NiCoGeSi (space group Pmc2₁), +1.8% [001]/[100] shear strain by PET-OMAD-S (machine-learned potential) → energy difference ΔE with respect to the unstrained lattice 1.674 meV/atom, shear component of the stress tensor 2.418 GPa